First-principles data

crystal, symmetry, system, theory, quadrupolar splitting for Au [mm/s]
TiCu2Au, F-43m, 197Au Mössbauer spectrum, r2SCAN, 0.00
Y12Co6Au, Im-3, 197Au Mössbauer spectrum, r2SCAN, 0.00
cubic CaLaCuAu, "F-43m, cubic", 197Au Mössbauer parameters, r2SCAN, 0.00
cubic La₁₂Ni₆Au, "Im-3, cubic", 197Au Mössbauer parameters, r2SCAN, 0.00